Calculated properties

When Hf4Cu11Ni (Cm) is calculated with HSE06, the DOS near EF (about ±0.4 eV) is 0.378 states/eV per atom. We ran r2SCAN+rVV10+SOC on Nb substituting for Ta in TaMo6 (R-3) (1 in 5) and found that its DOS near EF (about ±0.4 eV) is 0.512 states/eV per atom. When Pb substituting for Ga in Zr5Co2Ga (I4/mcm) (1 in 4) is calculated with PBEsol, the DOS near EF (about ±0.4 eV) is 1.214 states/eV per atom. We ran HSE03 on Ba2AuCu (Pmc21) and found that its DOS near EF (about ±0.4 eV) is 0.591 states/eV per atom. We ran PBEsol on FeCoPd4Ni5 (Cm) and found that its DOS near EF (about ±0.4 eV) is 1.132 states/eV per atom, its near-EF spin polarization is -56.70 %, its largest on-site spin moment is 2.922 Bohr magnetons and its mixing energy relative to Co2Pd4Ni5 and Fe2Pd4Ni5 in the C2/m structure is -2.603 meV/atom. We ran HSE12 on a neutral V vacancy in VCuAl (I4mm) (27-atom cell) and found that its DOS near EF (about ±0.4 eV) is 0.240 states/eV per atom. When AgGa2Al5 (C2/m) is calculated with LDA, the DOS near EF (about ±0.4 eV) is 0.356 states/eV per atom. When a neutral platinum-on-selenium antisite (Pt_Se) (site 3 of 4) in TiSnPt2Se8 (C2/m) (24-atom host supercell) is calculated with r2SCAN+rVV10, the DOS near EF (about ±0.4 eV) is 0.293 states/eV per atom. We ran r2SCAN+SOC on a titanium dopant on a zirconium site (Ti_Zr) (site 3 of 3) in ordered Hf0.375Zr0.625N (R-3m) (sublattice concentration 1/10) and found that its DOS near EF (about ±0.4 eV) is 0.315 states/eV per atom. When a neutral Pd vacancy in Sc2PtPd (P4/mmm) (32-atom cell) is calculated with HSE06, the DOS near EF (about ±0.4 eV) is 0.490 states/eV per atom. We ran HSE06 on a neutral vacancy on the copper sublattice (V_Cu) in CuGa2Te4 (I-42m) (35-atom host supercell) and found that its DOS near EF (about ±0.4 eV) is 0.292 states/eV per atom. When Ti2TaFe (I4/mmm) is calculated with PBEsol (remark: doubtful: it relaxed to a cell whose proportions differ from the given one's by over 8%), the DOS near EF (about ±0.4 eV) is 1.090 states/eV per atom, the near-EF spin polarization is 0.66 % and the largest on-site spin moment is 0.199 Bohr magnetons. We ran r²SCAN on a rhodium dopant on an iron site (Rh_Fe) in CuAl2-type iron digermanide (sublattice concentration 1/8) and found that its DOS near EF (about ±0.4 eV) is 0.426 states/eV per atom, its near-EF spin polarization is -17.82 %, its total spin moment per cell is 10.29 Bohr magnetons and its largest on-site spin moment is 1.891 Bohr magnetons. We ran optPBE-vdW on Ir4Rh (C2/m) and found that its DOS near EF (about ±0.4 eV) is 1.032 states/eV per atom. When MgNiGa (P-62m) is calculated with HSE06, the DOS near EF (about ±0.4 eV) is 0.296 states/eV per atom. We ran PBEsol on a copper dopant on a chromium site (Cu_Cr) in WCrMn4 (F-43m) (sublattice concentration 1/4) and found that its DOS near EF (about ±0.4 eV) is 1.269 states/eV per atom, its near-EF spin polarization is -2.04 %, its total spin moment per cell is 1.018 Bohr magnetons and its largest on-site spin moment is 0.540 Bohr magnetons. We ran rVV10 on a neutral Se vacancy (site 3 of 4) in SnPt3Se8 (C2/m) (24-atom cell) (remark: doubtful: it relaxed to a cell whose proportions differ from the given one's by over 8%) and found that its DOS near EF (about ±0.4 eV) is 0.341 states/eV per atom. We ran r²SCAN on a ruthenium dopant on an aluminum site (Ru_Al) in CsCl-type rhodium aluminide (Ru doping level: 3.12%) and found that its DOS near EF (about ±0.4 eV) is 0.358 states/eV per atom. When a neutral vacancy on the ruthenium sublattice (V_Ru) in Y2RuNi (Fm-3m) (32-atom host supercell) is calculated with mBEEF, the DOS near EF (about ±0.4 eV) is 0.585 states/eV per atom. When NbW3S3Se5 (Pm) is calculated with LAK, the DOS near EF (about ±0.4 eV) is 0.221 states/eV per atom. We ran mBEEF on a neutral Ta-on-Fe antisite in HfTaFe4 (F-43m) (24-atom cell) and found that its DOS near EF (about ±0.4 eV) is 0.769 states/eV per atom, its near-EF spin polarization is -10.71 %, its total spin moment per cell is 25.93 Bohr magnetons and its largest on-site spin moment is 2.250 Bohr magnetons. We ran PBEsol on CoPd5 (R32) and found that its DOS near EF (about ±0.4 eV) is 1.414 states/eV per atom, its near-EF spin polarization is -47.59 % and its largest on-site spin moment is 2.203 Bohr magnetons. When a neutral vacancy on the silver sublattice (V_Ag) (site 3 of 3) in YAg9Bi2 (P-1) (36-atom host supercell) is calculated with HSE06, the DOS near EF (about ±0.4 eV) is 0.356 states/eV per atom. When BiSb2GaTe6 (Cm) is calculated with HSE06 (remark: doubtful: the average over energy may be far from the value at the Fermi level itself, and can even change the other way), the DOS near EF (about ±0.4 eV) is 0.166 states/eV per atom.